Simulation summary

* ZnCuSi [F4̄3m]: optB88-vdW density of states N(E) averaged over approximately E_F ± 0.2 eV 0.301 states/eV per atom, ⟨v_F⟩ 10.60 10⁵ m/s
* RbPtO₆Cl [P312]: SevenNet-0 (machine-learned potential) (remark: without LO-TO splitting) highest Γ-point phonon frequency 690 cm⁻¹
* hafnium diarsenide [P4/nmm]: HSE06 mean atomic volume 18.7 Å³/atom
* Zn4Ag4Ge [I4/mmm]: MACE-MPA-0 (machine-learned potential) lowest optical phonon frequency at Γ (imaginary shown as negative) 42.88 cm⁻¹
* SrMg₂Y [Fm3̄m]: TPSS formation energy per atom 0.00 eV atom⁻¹
* SnSi₃ [P4̄m2], -1.5% uniaxial strain along [100]: r2SCAN theoretical minimum direct energy gap 0.522 eV
* Ba₂MgSe₂Cl₂ [I4/mmm]: PET-OMAD-S (machine-learned potential) formation energy per atom -1.97 eV atom⁻¹
* PbGe3O8 [Cmmm]: LDA compression modulus 226 GPa